crystal & system & method & remark & minimum bond distance r$_{min}$(Si–O) [Å] & d$_{max}$(Si–O) [Å] & surface–adsorbate Si–Cl bond length [Å] \\
\hline
dried amorphous SiO2, with strained, exposed Si and 1.4 free OH per nm² & surface Si atom (bonded to 3 O, and to Cl of the adsorbate; 0.9 Å below the adsorbate-free surface's top heavy atom) beside reacted TaCl5 (inserted into a surface Si-O bond), coverage 0.69 per nm² & r2SCAN+rVV10 & one small patch, and a learned potential made the glass; the surface is metastable, as it has a lower form; other products may be lower & 1.61 & 1.63 & 2.08 \\